Q: What does r²SCAN+rVV10 give for LuBi₂O₄Br (P4/mmm)?
A: The total magnetic moment per atom is 0.00 μ_B/atom.

Task: estimate the r²SCAN result for Sc2PdAu (Fm-3m).
Answer: total magnetic moment per atom 0.00 μ_B/atom

Q: What does r²SCAN give for La₇Pd₃ (P6₃mc)?
A: The total magnetic moment per atom is 0.00 μ_B/atom.

Task: estimate the r²SCAN result for lithium calcium orthosilicate (Cm).
Answer: total magnetic moment per atom 0.00 μ_B/atom